DFT results

1. Ca4In6O13 (Iba2, no. 45): hybrid DFT (HSE06) minimum direct CB1–CB2 splitting near the CBM (HSE06, up to 5 eV) 1.63 eV
2. Y3GaO6 (Cmc21, no. 36): hybrid DFT (HSE06) minimum direct CB1–CB2 splitting near the CBM (HSE06, up to 5 eV) 0.92 eV
3. Zn5In2Te8 (I-4m2, no. 119), carriers: electrons: hybrid DFT (HSE06) minimum direct CB1–CB2 splitting near the CBM (HSE06, up to 5 eV) 0.02 eV
4. Ag4In4(TeO4)(SeO4)7 (Cm, no. 8), carriers: electrons: hybrid DFT (HSE06) minimum direct CB1–CB2 splitting near the CBM (HSE06, up to 5 eV) 1.58 eV
5. Ruddlesden-Popper SrLa2Al2O7 (I4/mmm): hybrid DFT (HSE06) minimum direct CB1–CB2 splitting near the CBM (HSE06, up to 5 eV) 1.68 eV
6. Hg2GeO4 (Pnma, no. 62): hybrid DFT (HSE06) minimum direct CB1–CB2 splitting near the CBM (HSE06, up to 5 eV) 1.76 eV
7. double perovskite La2MgGeO6: hybrid DFT (HSE06) minimum direct CB1–CB2 splitting near the CBM (HSE06, up to 5 eV) 0.02 eV
8. ZrSi2O6 (C2/c, no. 15): hybrid DFT (HSE06) minimum direct CB1–CB2 splitting near the CBM (HSE06, up to 5 eV) 0.00 eV
9. CaTa2O6 (Pnma, no. 62): hybrid DFT (HSE06) minimum direct CB1–CB2 splitting near the CBM (HSE06, up to 5 eV) 0.10 eV
10. Ba3WO6 (Fm-3m, no. 225): hybrid DFT (HSE06) minimum direct CB1–CB2 splitting near the CBM (HSE06, up to 5 eV) 1.15 eV
11. AgNbO3 (Cmcm, no. 63): hybrid DFT (HSE06) minimum direct CB1–CB2 splitting near the CBM (HSE06, up to 5 eV) 0.01 eV
12. MgSb2O6 (P42/mnm, no. 136): hybrid DFT (HSE06) minimum direct CB1–CB2 splitting near the CBM (HSE06, up to 5 eV) 2.11 eV
13. dolomite-type MgSn(BO3)2: hybrid DFT (HSE06) minimum direct CB1–CB2 splitting near the CBM (HSE06, up to 5 eV) 2.68 eV
14. scheelite SmVO4: hybrid DFT (HSE06) (remark: without spin-orbit coupling) minimum direct CB1–CB2 splitting near the CBM (HSE06, up to 5 eV) 0.00 eV
15. cubic perovskite LaAlO3: hybrid DFT (HSE06) minimum direct CB1–CB2 splitting near the CBM (HSE06, up to 5 eV) 0.00 eV
16. TaSb3O7 (P21, no. 4): hybrid DFT (HSE06) minimum direct CB1–CB2 splitting near the CBM (HSE06, up to 5 eV) 0.22 eV